Calculated properties

r2SCAN with half a core hole run on a-In–Ga–Zn–O with cation ratio In:Ga:Zn = 5:1:3, O atom (neighbours Zn at 2.01 Å (which has 4 O), In at 2.11 Å (5 O), In at 2.17 Å (7 O), In at 2.30 Å (6 O); 2.51 Å from the defect) at an O vacancy (charge +2; the missing O was bonded to 2 In and 1 Zn; nearest metals Zn at 2.0 Å, In at 2.4 Å, In at 2.5 Å, In at 3.4 Å and In at 3.5 Å), 1 eV broadening, energies calibrated against the measured ZnO peak (remark: not checked against measurements; a learned potential made the glass) finished: σ_peak (O K-edge absorption, 1st of 3 peaks) = 1.30 Mb, oxygen K-edge photoabsorption cross section at peak 2 of 3 = 0.88 Mb, maximum cross-section of the 3rd of 3 peaks in the O K-edge absorption spectrum = 0.40 Mb
r2SCAN with a full core hole run on a-In–Ga–Zn–O with cation ratio In:Ga:Zn = 5:1:6, O atom (neighbours In at 2.13 Å (which has 6 O), In at 2.17 Å (5 O), In at 2.18 Å (5 O), In at 2.23 Å (6 O)), defect-free quenched configuration #1, spectral broadening 1 eV, measured ZnO peak used as the energy calibration standard (remark: not checked against measurements; a learned potential made the glass) finished: σ_peak (O K-edge absorption, 1st of 2 peaks) = 1.01 Mb, oxygen K-edge photoabsorption cross section at peak 2 of 2 = 0.93 Mb